Simulation summary

## clean Al(111), ordered monolayer of the sulfonic acid C8H18O3S (R-SO3H → RSO3* + ½ H2, R = octyl), 4.15 molecules per nm², 2 per cell
optB88-vdW on rev-vdW-DF2 geometries results
remark: not checked against measurements; a thicker slab binds a little more weakly
reaction energy per molecule (from the uncoated surface and the gas, negative if favourable): -3.19 eV